{"compound": "orthorhombic InBiSe", "space_group": "Pnma", "method": "r2SCAN+rVV10", "heat of formation [eV/atom]": -0.5}
{"compound": "hexagonal AlNb₂TaB₈", "space_group": "P6/mmm", "method": "DFT-r2SCAN", "heat of formation [eV/atom]": -0.6}